Calculations on Sr6ScGa(BO3)6 [R-3] with r2SCAN meta-GGA yield a shear modulus of 52.5 GPa, a Young's modulus of 134 GPa, a Poisson ratio of 0.27, a density of 4.33 g/cm³, a hydrostatic bulk modulus of 95.4 GPa and a universal anisotropy index of 0.36. With r2SCAN+rVV10, we obtain for CuLaCaTeS2 [No. 63] a shear modulus of 14.0 GPa, a Young's modulus of 37.9 GPa, a Poisson ratio of 0.35, a density of 4.60 g/cm³, a hydrostatic bulk modulus of 42.0 GPa and a universal anisotropy index of 18. With r2SCAN+rVV10, we obtain for Cd3PI2Br [No. 6] a shear modulus of 7.6 GPa, a Young's modulus of 20.2 GPa, a Poisson ratio of 0.34, a density of 4.89 g/cm³, a hydrostatic bulk modulus of 18.7 GPa and a universal anisotropy index of 2.4. With r2SCAN meta-GGA, we obtain for LaRh2As [Cmcm] a shear modulus of 51.1 GPa, a Young's modulus of 136 GPa, a Poisson ratio of 0.33, a density of 8.97 g/cm³, a hydrostatic bulk modulus of 136 GPa and a universal anisotropy index of 0.17.